DFT results

formula & case & functional & B-O WBO (bond to leaving group) & IAO charge on the central B atom [e] & intrinsic atomic orbital (IAO) charge of the departing oxygen [e] \\
\hline
second transition state in the aqueous cleavage of the B-O bond of B(OH)2-OSi(OH)3 (a cluster model of borosilicate glass) by water (helped by H3PO4) & 3 further explicit waters, etchant at 1 mol/L, associative path; at this point: 2 H transfers & ωB97M-V/SMD//B3LYP-D4 & 0.54 & 0.90 & -0.82 \\
the third transition state in the aqueous cleavage of the B-O bond of B(OH)F-OSi(OH)3 (a cluster model of borosilicate glass) by water (helped by H3PO4) & 3 further explicit waters, etchant at 1 mol/L, associative path; at this point: B-O breaks and H transfer & ωB97M-V/SMD//B3LYP-D4 & 0.30 & 0.99 & -0.84 \\